Task: estimate the GGA-PBEsol result for the band of the Si-O stretch of OH bonded to Si (mixed with the motion of the slab's own bonds; the 2nd highest in wavenumber of 3 such; 3 modes per cell) at the reacting site after the step O-H* + O-Ru(C5H5)* → (O)2Ru* + CpH (earlier: RuCp2 binds at O-H and loses Cp as CpH) on a-SiO$_2$ surface at a coverage of 4.1 OH/nm² (1.5 nm² per periodic cell) (remark: one small patch, and a learned potential made the glass; the product may have lower forms).
Answer: d$_{avg}$ of the bonds involved in the stretching mode 1.631 angstrom

Task: estimate the rev-vdW-DF2 result for the band of the symmetric Sn-H stretch of SnH3 bonded to Ge (one mode per cell) at the reacting site after the step SnH4(g) → SnH3* + H* (at neighbouring atoms of two dimers in one row (bare Ge and bare Ge)) on clean (2 × 1) Si(001) surface (2.4 nm² per periodic cell) (remark: the product may have lower forms).
Answer: d$_{avg}$ of the bonds involved in the stretching mode 1.725 angstrom